Calculated properties

| Formula | System | Functional | W-B distance (additional bond between the two reactants) [Å] | W-B Mayer bond order (additional bond between the two reactants) | Total Hirshfeld charge on the first reactant's atoms [e] |
|---|---|---|---|---|---|
| intermediate in the gas-phase ligand-exchange reaction WH(O)F₃ + BH₃ → WH₂(O)F₂ + BH₂F | spin multiplicity 1, containing both the breaking and the forming bonds | ωB97X-V | 2.62 | 0.23 | 0.07 |